HSE06+D3 predicts that Cs2MgSn3Se8 (cesium magnesium tin selenide) [#19] has a calculated band gap of 2.10 eV. When it is measured, the band gap is 1.92 eV (orthorhombic).
LDA gives CdCl2-type cobaltous chloride a lattice constant a of 3.354 Å and a lattice constant c of 16.713 Å. Measurements on it find a = 3.54 Å (CdCl2 type).